Computed values

Q: What does r²SCAN give for Ag2In3 (space group P-3m1, #164) (using the Pd2In3 cell parameters)?
A: The ρ0λ along c is 10.36 10⁻¹⁶ Ω m².

Task: estimate the PBEsol result for MoRu5 (space group P-6m2, #187).
Answer: ρ0λ along c 5.717 10⁻¹⁶ Ω m²

Task: estimate the optB88-vdW result for B1 TiC (ε_biax = -0.8% in the (001) plane).
Answer: ρ0λ along c 23.27 10⁻¹⁶ Ω m²

Q: What does r²SCAN give for NbSiAs (space group P4/nmm, #129)?
A: The ρ0λ along c is 60.46 10⁻¹⁶ Ω m².